DFT results

Compound  Space group  Case  Theory  Remark  Result
WCl6 adsorbed on bare cubic TaN(100), distorted  -  coverage 0.65 per nm², intact  vdW-DF2  the same calculation in r2SCAN+rVV10 missed its lab check; the clean slab has a lower form in this method; the thin slab distorts; the surface is metastable, as it has a lower form; at best metastable, as a reacted form is lower in r2SCAN+rVV10  E_slab+ads − E_slab − E_ads,free -4.59 eV
alpha-quartz SiO2  P3221  Mg on Si's site next to a vacancy of O, charge -1, spin 1/2, about C1 symmetry, nucleus: O with 1 Si at 1.55 Å and 1 Mg at 1.82 Å, 4.28 Å from the atom with the most spin  DD-PBE0 on HSE06 geometries  -  ¹⁷O A_iso -2.73 MHz; A_dip(¹⁷O) (A∥ = A_iso + 2A_dip) -1.18 MHz; nuclear quadrupole coupling constant of ¹⁷O -2.55 MHz; net spin within the atom's Voronoi cell 0.007 electrons
the fourth transition state in the aqueous cleavage of the Si-O bond of Si(OPO(OH)2)(OSiH3)2-OSiH3 (a cluster model of SiO2) by water  -  3 further explicit waters, in pure water, associative path; at this point: Si-O breaks  ωB97M-V/SMD//B3LYP-D4  -  Si–O(leaving group) Wiberg bond index 0.20; partial charge on the central Si from IAO population analysis 1.90 e; intrinsic atomic orbital (IAO) charge of the departing oxygen -0.87 e
cubic boron monoarsenide  -  H incorporated on the As sublattice (H_As), neutral, H relaxed off the site, 1e20 defects/cm³  HSE06 (partly with r2SCAN force constants) + T-matrix and Boltzmann transport  the same calculation in r2SCAN missed its lab check; from a small supercell, whose images affect the defect strongly  lattice thermal conductivity at 300 K with defect scattering from the mass difference only 227 W/(m·K); κL (300 K, defect IFC perturbation only) 97.8 W/(m·K)
heavily selenium-doped InAs (F-43m, 1.1×10²¹ dopant atoms/cm³ on 6.25% of the arsenic sites)  -  periodic array of neutral dopants, at the undoped r2SCAN+rVV10 lattice  r²SCAN  the same calculation in HSE06 missed its lab check  relative SOC correction to m_opt for the undoped host with rigid bands at the same electron concentration n 0.0 %
AlN(10-10), with one NH2 on each top Al and one H on each top N, after replacing 1.1 NH2 per nm² by Cl  -  reaction NH2(surface) + HCl(g) → Cl(surface) + NH3(g), 0.93 nm² cell  (RPA+rSE)@PBEsol//r2SCAN+rVV10  not checked against measurements  mean ΔE_rxn from zero up to this coverage -1.01 eV
t-phase ZrO₂ (P42/nmc) with 3.12% Ba (cation-site basis) and 1.56% compensating O vacancies (O-site basis)  -  clamped to the polar phase's (001) plane at -3% biaxial strain, in its own lowest orientation, one quasi-random Zr31BaO63 cell  LDA  the same calculation in r2SCAN+rVV10 missed its lab check  ΔE relative to the polar Pca2_1 film -11.0 meV per formula unit
P21/c Hf₀.₅Zr₀.₅O₂ with 6.25% of the cations replaced by Er, charge-balanced by O vacancies at 1.56% site concentration  -  clamped to the polar phase's (001) plane at +2% biaxial strain, in its own lowest orientation, one quasi-random Hf15Zr15Er2O63 cell  r2SCAN+rVV10  -  theoretical density 7.944 g cm⁻³; effective frequency of the polar phonons 345 cm-1
H₂O₂ on the bare CoSi₂(111) surface, terminated by a complete Si-Co-Si trilayer  -  coverage 0.91 per nm², intact  r2SCAN+rVV10  at best metastable, as a reacted form is lower in r2SCAN+rVV10  shortest interfacial O-Co bond, adsorbate O to substrate Co 2.10 Å; largest-magnitude change in O-O bond length on adsorption (signed) 0.026 Å; largest change in O-H bond length on adsorption 0.014 Å
wurtzite zinc(II) oxide  -  complex formed by an O-site vacancy and a Zn-site vacancy (V_O–V_Zn), charge +1, spin 1/2, about C1 symmetry, nucleus: O with 3 Zn at 1.99 to 2.00 Å, with the most spin  PBEsol on HSE06 geometries  -  ¹⁷O A_iso -16.5 MHz; A_dip(¹⁷O) (A∥ = A_iso + 2A_dip) -56.1 MHz; nuclear quadrupole coupling constant of ¹⁷O -2.92 MHz; net spin within the atom's Voronoi cell 0.392 electrons
β-Si₃N₄ (0001) surface without adsorbates  -  -  r2SCAN on r2SCAN+rVV10 geometries  the surface is metastable, as it has a lower form  surface-normal component of the clamped-ion dielectric tensor at the center of a thin slab 4.3
Mn at the Σ7 (111) twist grain boundary in fcc Cu  -  substituting for Cu, 2.58 solute atoms per nm²  LDA + Landauer transport  the same calculation in r2SCAN missed its lab check on pure metals' clean boundaries; the solute changed the boundary's structure; the functionals differ widely on the added resistance; what a magnetic solute adds depends strongly on the functional; may not be converged  spin-up RA product 0.278 fΩ m²; RA of the spin-down channel alone 0.622 fΩ m²